Simulation summary

At the DFT-PBEsol level, CaZrV2O8 (I-4m2) shows an elastic tensor component C44 of 45.08 GPa, a Poisson's ratio from the Hill-averaged bulk and shear moduli of 0.334, a longitudinal wave velocity of the polycrystalline aggregate of 7.343 km s⁻¹, an isotropic aggregate VS of 3.670 km s⁻¹ and a Debye temperature derived from elastic moduli of 528.5 K.
At the PET-OMat-S (machine-learned potential) level, Zr4CoAg (P4/mmm) shows an elastic tensor component C44 of 39.44 GPa, a Poisson's ratio from the Hill-averaged bulk and shear moduli of 0.337, a longitudinal wave velocity of the polycrystalline aggregate of 4.516 km s⁻¹, an isotropic aggregate VS of 2.240 km s⁻¹ and a Debye temperature derived from elastic moduli of 276.1 K.
At the MACE-MPA-0 (machine-learned potential) level, Ti4MnIr (P4/mmm) shows an elastic tensor component C44 of 52.27 GPa, a Poisson's ratio from the Hill-averaged bulk and shear moduli of 0.352, a longitudinal wave velocity of the polycrystalline aggregate of 5.452 km s⁻¹, an isotropic aggregate VS of 2.604 km s⁻¹ and a Debye temperature derived from elastic moduli of 354.3 K.
According to PET-OMat-S (machine-learned potential), Fe2PtNi (I4/mmm) has an elastic tensor component C44 of 111.4 GPa, a Poisson's ratio from the Hill-averaged bulk and shear moduli of 0.286, a longitudinal wave velocity of the polycrystalline aggregate of 4.930 km s⁻¹, an isotropic aggregate VS of 2.697 km s⁻¹ and a Debye temperature derived from elastic moduli of 384.8 K.
According to PET-OMat-S (machine-learned potential), La6Pt4NiAuIn6 (P-62m) has an elastic tensor component C44 of 39.50 GPa, a highest Γ-point phonon frequency of the simulation cell of 174.0 cm^-1, a ΔE_mix vs. P-62m La3Pt2NiIn3 and P-62m La3Pt2AuIn3 of -0.577 meV atom⁻¹, a Poisson's ratio from the Hill-averaged bulk and shear moduli of 0.317, a longitudinal wave velocity of the polycrystalline aggregate of 3.540 km s⁻¹ and an isotropic aggregate VS of 1.833 km s⁻¹.
At the PET-OMat-S (machine-learned potential) level, Mg6AuBi2 (P-62m) shows an elastic tensor component C44 of 14.44 GPa, a Poisson's ratio from the Hill-averaged bulk and shear moduli of 0.341, a longitudinal wave velocity of the polycrystalline aggregate of 3.363 km s⁻¹, an isotropic aggregate VS of 1.653 km s⁻¹ and a Debye temperature derived from elastic moduli of 191.5 K.
According to PET-OMAD-S (machine-learned potential), Au6AgIn2 (P4_2/mnm) has an elastic tensor component C44 of 21.67 GPa, a Poisson's ratio from the Hill-averaged bulk and shear moduli of 0.427, a longitudinal wave velocity of the polycrystalline aggregate of 3.075 km s⁻¹, an isotropic aggregate VS of 1.099 km s⁻¹ and a Debye temperature derived from elastic moduli of 142.5 K.
According to DFT-r2SCAN, InO (I4/mmm) has an elastic tensor component C44 of 23.60 GPa and a Poisson's ratio from the Hill-averaged bulk and shear moduli of 0.373.
At the PET-OMAD-S (machine-learned potential) level, Mg2InN (P6_3/mmc) shows an elastic tensor component C44 of 12.29 GPa and a Poisson's ratio from the Hill-averaged bulk and shear moduli of 0.291.
At the MEAM (force field) level, Pt3Ni4 (R3m) shows an elastic tensor component C44 of 68.58 GPa, a Poisson's ratio from the Hill-averaged bulk and shear moduli of 0.350, a longitudinal wave velocity of the polycrystalline aggregate of 4.681 km s⁻¹, an isotropic aggregate VS of 2.250 km s⁻¹ and a Debye temperature derived from elastic moduli of 320.4 K.
At the PET-OMAD-S (machine-learned potential) level, CaZrP (P4/nmm) shows an elastic tensor component C44 of 48.56 GPa, a Poisson's ratio from the Hill-averaged bulk and shear moduli of 0.260, a longitudinal wave velocity of the polycrystalline aggregate of 5.282 km s⁻¹, an isotropic aggregate VS of 3.007 km s⁻¹ and a Debye temperature derived from elastic moduli of 359.3 K.
According to PET-OMAD-S (machine-learned potential), ZrTiSn (P4/nmm) has an elastic tensor component C44 of 45.66 GPa and a Poisson's ratio from the Hill-averaged bulk and shear moduli of 0.365.
According to MACE-MPA-0 (machine-learned potential), Mo2RhNi (I4/mmm) has an elastic tensor component C44 of 147.9 GPa, a Poisson's ratio from the Hill-averaged bulk and shear moduli of 0.313, a longitudinal wave velocity of the polycrystalline aggregate of 6.164 km s⁻¹, an isotropic aggregate VS of 3.217 km s⁻¹ and a Debye temperature derived from elastic moduli of 443.6 K.
At the MACE-MPA-0 (machine-learned potential) level, Sc2InS (R3m) shows an elastic tensor component C44 of 45.36 GPa, a Poisson's ratio from the Hill-averaged bulk and shear moduli of 0.265, a longitudinal wave velocity of the polycrystalline aggregate of 5.001 km s⁻¹, an isotropic aggregate VS of 2.827 km s⁻¹ and a Debye temperature derived from elastic moduli of 338.6 K.
According to DFT-HSE06, Sr3Ni (P6_322) has an elastic tensor component C44 of 11.01 GPa, a Poisson's ratio from the Hill-averaged bulk and shear moduli of 0.234, a longitudinal wave velocity of the polycrystalline aggregate of 3.217 km s⁻¹, an isotropic aggregate VS of 1.896 km s⁻¹ and a Debye temperature derived from elastic moduli of 180.7 K.
At the PET-OMAD-S (machine-learned potential) level, ZrTaCSn (P-3m1) shows an elastic tensor component C44 of 98.64 GPa, a Poisson's ratio from the Hill-averaged bulk and shear moduli of 0.275, a longitudinal wave velocity of the polycrystalline aggregate of 4.951 km s⁻¹, an isotropic aggregate VS of 2.757 km s⁻¹ and a Debye temperature derived from elastic moduli of 359.7 K.